Formula	Space group	Case	expt.	Method	Remark	Result
Ca2AuZn3	R-3m, #166	-	-	PET-MAD-S 1.6 (machine-learned potential)	-	softest optical mode frequency at q = 0 (negative if unstable) 75.88 1/cm
Mg3Zn2Se2Te3	R3m, #160	+3% biaxial strain in the (10-10) plane, other dimensions held	-	DFT (r2SCAN)	-	softest optical mode frequency at q = 0 (negative if unstable) 30.89 1/cm
zincblende GaSb	F-43m, #216	+4.5% shear strain between [110] and [001]	-	DFT (r2SCAN)	-	softest optical mode frequency at q = 0 (negative if unstable) 216.9 1/cm
Pd8Te	I4/mmm, #139	-1% uniaxial strain along [001]	-	PET-OMat-S (machine-learned potential)	-	softest optical mode frequency at q = 0 (negative if unstable) 64.29 1/cm
NbPt2	Immm, #71	+4.5% shear strain between [100] and [001]	-	BEEF-vdW	-	softest optical mode frequency at q = 0 (negative if unstable) 99.05 1/cm
YCuSe2	P3m1	-	-	hybrid DFT (HSE06)	-	softest optical mode frequency at q = 0 (negative if unstable) 76.30 1/cm
Ca4PBr5	C2/m	-	-	PET-OMat-S (machine-learned potential)	-	softest optical mode frequency at q = 0 (negative if unstable) 44.67 1/cm
K2TeBr4I2	I4/m, #87	-3% biaxial strain in the (001) plane	-	DFT (PBEsol)	-	softest optical mode frequency at q = 0 (negative if unstable) 19.00 1/cm; mean high-frequency relative permittivity 4.963; directionally averaged long-wavelength refractive index 2.228; optical birefringence (extraordinary minus ordinary) 0.181
cubic BaZrO3	Pm-3m, #221	-	electronic permittivity 4	DFT (r2SCAN)	-	softest optical mode frequency at q = 0 (negative if unstable) 104.5 1/cm; mean high-frequency relative permittivity 4.482; directionally averaged long-wavelength refractive index 2.117; optical birefringence (extraordinary minus ordinary) 0.000
NaH2I	Pmmn, #59	-	-	MACE-MPA-0 (machine-learned potential)	-	softest optical mode frequency at q = 0 (negative if unstable) -265.2 1/cm
SnZn4Se5	I-4, #82	-	-	MACE-MPA-0 (machine-learned potential)	-	softest optical mode frequency at q = 0 (negative if unstable) 42.53 1/cm
SnO2	I-4, #82	-	SnO2 (cassiterite (tetragonal), P42/mnm): size of the birefringence 0.096; SnO2 (cassiterite, P42/mnm): refractive index 2.029 (single crystal, at 589 nm, mean of principal indices); SnO2 (rutile, P42/mnm): electronic permittivity 4	DFT (r2SCAN)	-	softest optical mode frequency at q = 0 (negative if unstable) 32.26 1/cm; mean high-frequency relative permittivity 2.665; directionally averaged long-wavelength refractive index 1.632; optical birefringence (extraordinary minus ordinary) 0.028
BaZnO2	P3121	-1% uniaxial strain along [1-100]	-	DFT (PBEsol)	-	softest optical mode frequency at q = 0 (negative if unstable) 68.97 1/cm
Na2RuCl6	R-3, #148	-	-	r2SCAN+rVV10	doubtful: the run may have ended in a false, metastable or unconverged electronic or spin state	softest optical mode frequency at q = 0 (negative if unstable) -394.7 1/cm
Cd3MgS2Te2	R3m, #160	-	-	DFT (r2SCAN)	-	softest optical mode frequency at q = 0 (negative if unstable) 24.29 1/cm; basal-plane (⊥ c) lattice thermal conductivity at T = 300 K 4.362 W/m-K
MoB	I41/amd	+0.8% biaxial strain in the (100) plane	-	DFT (r2SCAN)	-	softest optical mode frequency at q = 0 (negative if unstable) 158.4 1/cm